First-principles data

Compound, Space group, System, Theory, Remark, Result
SnSiO4, C2, -, DFT (LDA), doubtful, reciprocal of the direction-averaged inverse hole effective mass 6.421 m₀
fluorite calcium fluoride, -, "+2% biaxial strain in (001), no Poisson relaxation", SevenNet-0+D3(BJ) (machine-learned potential), -, "E(ε) − E(0) 6.148 meV atom⁻¹; average in-plane normal stress (+ tensile, − compressive) 3.515 GPa"
Ti2N2ClBr, Pmm2, -1.5% (001) biaxial strain, PBE+D2, -, computed band-gap energy 0.7 eV
Na3SbSeS3, R3m, -2.25% (0001) biaxial strain, DFT (r2SCAN), -, electron band mass 0.90 m₀